Task: estimate the DFT-PBE result for MgCd2ZnTe4 [#47] (pressure: 3 GPa).
Answer: theoretical E_gap 0.00 eV

Q: What does DFT-PBE give for a 2D form of ZnPb2O3 (same cell size and shape as ZnSn2O3)?
A: The electron effective mass is 0.49 m₀.